DFT results

r2SCAN+U shifted to the HSE06 gap gives UGaBa2O6 [#225] a refractive index at long wavelengths of 2.03, an electronic permittivity of 4.12, a refractive index at 589 nm of 2.07, a Abbe number of 39, an onset of direct absorption at 1 per μm of 5.38 eV and a calculated onset above band gap of 1.36 eV. r2SCAN+rVV10 shifted to the HSE06 gap gives AcSbBr6 [#12] a refractive index at long wavelengths of 2.14, an electronic permittivity of 4.58, a refractive index at 589 nm of 2.28, a birefringence at long wavelengths of 0.102, a birefringence at 589 nm of 0.152 and a Abbe number of 10. r2SCAN shifted to the HSE06 gap+SOC predicts that SnHfK2Te4 [#10] has a refractive index at long wavelengths of 3.34, an electronic permittivity of 11.1, a birefringence at long wavelengths of 1.078, a birefringence at 589 nm of 0.526, an onset of direct absorption at 1 per μm of 1.14 eV and a calculated onset above band gap of 0.82 eV. r2SCAN shifted to the HSE06 gap gives MgSnP2 [I-42d] a refractive index at long wavelengths of 2.84, an electronic permittivity of 8.07, a refractive index at 589 nm of 3.28, a birefringence at long wavelengths of 0.035, a birefringence at 589 nm of 0.115 and an onset of direct absorption at 1 per μm of 2.19 eV. r2SCAN shifted to the HSE06 gap gives alpha-Zr2O9P2 a refractive index at long wavelengths of 1.76, an electronic permittivity of 3.09, a refractive index at 589 nm of 1.78, a birefringence at long wavelengths of 0.014, a birefringence at 589 nm of 0.016 and a Abbe number of 47. r2SCAN shifted to the HSE06 gap gives UKO3Br [#63] a refractive index at long wavelengths of 1.84, an electronic permittivity of 3.40, a refractive index at 589 nm of 1.90, a birefringence at long wavelengths of 0.081, a birefringence at 589 nm of 0.112 and a Abbe number of 20. r2SCAN+U shifted to the HSE06 gap gives FeCuYBaO5 [#99] a refractive index at long wavelengths of 2.18, an electronic permittivity of 4.77, a refractive index at 589 nm of 2.31, a birefringence at long wavelengths of 0.243, a birefringence at 589 nm of 0.354 and a Abbe number of 10. r2SCAN+U shifted to the HSE06 gap gives Mo2UO8 [#50] a refractive index at long wavelengths of 2.76, an electronic permittivity of 7.62, a refractive index at 589 nm of 1.99, a birefringence at long wavelengths of 0.814, a birefringence at 589 nm of 2.063 and an onset of direct absorption at 1 per μm of 1.36 eV. In experiments on BeCaF4 (I41/amd), the refractive index is 1.388 (at 589 nm, least principal value). r2SCAN shifted to the HSE06 gap predicts that BeCaF4 [#88] has a refractive index at long wavelengths of 1.44, an electronic permittivity of 2.07, a refractive index at 589 nm of 1.45, a birefringence at long wavelengths of 0.004, a birefringence at 589 nm of 0.004 and a Abbe number of 130. r2SCAN shifted to the HSE06 gap gives In3TlS5 [#12] a refractive index at long wavelengths of 2.62, an electronic permittivity of 6.86, a refractive index at 589 nm of 2.84, a birefringence at long wavelengths of 0.045, a birefringence at 589 nm of 0.066 and an onset of direct absorption at 1 per μm of 2.82 eV. r2SCAN+rVV10 shifted to the HSE06 gap predicts that PbC12N4H10Br2 [#2] has a refractive index at long wavelengths of 1.93, an electronic permittivity of 3.72, a refractive index at 589 nm of 2.04, a birefringence at long wavelengths of 0.480, a birefringence at 589 nm of 0.622 and an onset of direct absorption at 1 per μm of 2.66 eV. r2SCAN shifted to the HSE06 gap+SOC gives CaSr4Te5 [#139] a refractive index at long wavelengths of 2.35, an electronic permittivity of 5.53, a refractive index at 589 nm of 2.53, a birefringence at long wavelengths of 0.001, a birefringence at 589 nm of 0.002 and an onset of direct absorption at 1 per μm of 2.93 eV. r2SCAN shifted to the HSE06 gap predicts that NaVOF4·H2O [#33] has a refractive index at long wavelengths of 1.59, an electronic permittivity of 2.53, a refractive index at 589 nm of 1.61, a birefringence at long wavelengths of 0.029, a birefringence at 589 nm of 0.031 and a Abbe number of 36. r2SCAN shifted to the HSE06 gap predicts that SrB4S7 [#31] has a refractive index at long wavelengths of 2.42, an electronic permittivity of 5.87, a refractive index at 589 nm of 2.51, a birefringence at long wavelengths of 0.033, a birefringence at 589 nm of 0.039 and a Abbe number of 22. r2SCAN shifted to the HSE06 gap gives LaCl2F [#15] a refractive index at long wavelengths of 1.74, an electronic permittivity of 3.01, a refractive index at 589 nm of 1.76, a birefringence at long wavelengths of 0.061, a birefringence at 589 nm of 0.066 and a Abbe number of 49. r2SCAN+rVV10 shifted to the HSE06 gap predicts that Hg2TeO3 [#28] has a refractive index at long wavelengths of 2.30, an electronic permittivity of 5.28, a refractive index at 589 nm of 2.44, a birefringence at long wavelengths of 0.081, a birefringence at 589 nm of 0.108 and a Abbe number of 11. r2SCAN shifted to the HSE06 gap+SOC predicts that FrAl2F7 [P2/m] has a refractive index at long wavelengths of 1.43, an electronic permittivity of 2.04, a refractive index at 589 nm of 1.43, a birefringence at long wavelengths of 0.022, a birefringence at 589 nm of 0.023 and a Abbe number of 100. r2SCAN shifted to the HSE06 gap gives IrVGe [#216] a refractive index at long wavelengths of 4.64, an electronic permittivity of 21.5, a refractive index at 589 nm of 6.89, an onset of direct absorption at 1 per μm of 1.89 eV, a calculated onset above band gap of 0.63 eV and an onset of direct absorption at 10 per μm of 1.90 eV. r2SCAN shifted to the HSE06 gap+SOC gives Na3BiO(OH)4·2H2O [#2] a refractive index at long wavelengths of 1.69, an electronic permittivity of 2.87, a refractive index at 589 nm of 1.73, a birefringence at long wavelengths of 0.066, a birefringence at 589 nm of 0.079 and a Abbe number of 31. r2SCAN shifted to the HSE06 gap+SOC gives RbAtF [I4/mmm] a refractive index at long wavelengths of 1.98, an electronic permittivity of 3.92, a refractive index at 589 nm of 2.18, a birefringence at long wavelengths of 0.602, a birefringence at 589 nm of 1.023 and an onset of direct absorption at 1 per μm of 1.80 eV. r2SCAN shifted to the HSE06 gap gives FeSb4 [#20] a refractive index at long wavelengths of 5.25, an electronic permittivity of 27.6, a refractive index at 589 nm of 5.23, a birefringence at long wavelengths of 0.098, a birefringence at 589 nm of 0.186 and an onset of direct absorption at 1 per μm of 0.97 eV. r2SCAN+rVV10 shifted to the HSE06 gap gives PaAcPb2S6 [#146] a refractive index at long wavelengths of 2.57, an electronic permittivity of 6.58, a refractive index at 589 nm of 2.76, a birefringence at long wavelengths of 0.075, a birefringence at 589 nm of 0.089 and a Abbe number of 9.9. r2SCAN+rVV10 shifted to the HSE06 gap predicts that KCsCl2 [#166] has a refractive index at long wavelengths of 1.57, an electronic permittivity of 2.47, a refractive index at 589 nm of 1.59, a birefringence at long wavelengths of 0.003, a birefringence at 589 nm of 0.004 and a Abbe number of 49. r2SCAN+U+rVV10 shifted to the HSE06 gap gives MnNpBr5 [C2/c] a refractive index at long wavelengths of 1.79, an electronic permittivity of 3.22, a refractive index at 589 nm of 1.83, a birefringence at long wavelengths of 0.059, a birefringence at 589 nm of 0.070 and a Abbe number of 29. r2SCAN shifted to the HSE06 gap predicts that SrB5O7F3 [#36] has a refractive index at long wavelengths of 1.51, an electronic permittivity of 2.29, a refractive index at 589 nm of 1.52, a birefringence at long wavelengths of 0.059, a birefringence at 589 nm of 0.060 and a Abbe number of 100. r2SCAN+U shifted to the HSE06 gap gives GaGeMoO6 [#102] a refractive index at long wavelengths of 2.33, an electronic permittivity of 5.44, a refractive index at 589 nm of 2.48, a birefringence at long wavelengths of 0.138, a birefringence at 589 nm of 0.163 and an onset of direct absorption at 1 per μm of 3.15 eV. r2SCAN shifted to the HSE06 gap gives CsSrHF2 [P4/mmm] a refractive index at long wavelengths of 1.56, an electronic permittivity of 2.44, a refractive index at 589 nm of 1.58, a birefringence at long wavelengths of 0.002, a birefringence at 589 nm of 0.005 and a Abbe number of 39. r2SCAN+rVV10 shifted to the HSE06 gap gives CsK2HgCl5 [Immm] a refractive index at long wavelengths of 1.71, an electronic permittivity of 2.93, a refractive index at 589 nm of 1.75, a birefringence at long wavelengths of 0.053, a birefringence at 589 nm of 0.063 and a Abbe number of 26. r2SCAN shifted to the HSE06 gap predicts that Gd5As2O10F [#1] has a refractive index at long wavelengths of 1.95, an electronic permittivity of 3.81, a refractive index at 589 nm of 1.99, a birefringence at long wavelengths of 0.063, a birefringence at 589 nm of 0.070 and a Abbe number of 36. Experimentally, CsH (Fm-3m) has a refractive index of 1.28 (at 589 nm). r2SCAN+rVV10 shifted to the HSE06 gap predicts that NaCl-type CsH has a refractive index at long wavelengths of 1.70, an electronic permittivity of 2.90, a refractive index at 589 nm of 1.76, a Abbe number of 14, an onset of direct absorption at 1 per μm of 3.22 eV and a calculated onset above band gap of 0.00 eV. r2SCAN+rVV10 shifted to the HSE06 gap predicts that ScRb3Sb2Te6 [#12] has a refractive index at long wavelengths of 3.28, an electronic permittivity of 10.7, a refractive index at 589 nm of 3.81, a birefringence at long wavelengths of 0.619, a birefringence at 589 nm of 0.810 and an onset of direct absorption at 1 per μm of 1.82 eV. r2SCAN+rVV10 shifted to the HSE06 gap predicts that ErGdH2Br4 [#187] has a refractive index at long wavelengths of 2.03, an electronic permittivity of 4.13, a refractive index at 589 nm of 2.08, a birefringence at long wavelengths of 0.062, a birefringence at 589 nm of 0.072 and a Abbe number of 32.